Calculated properties

## tetragonal Li3NbO4 in #139, 3 GPa
GGA-PBEsol results
calculated band gap: 1.17 eV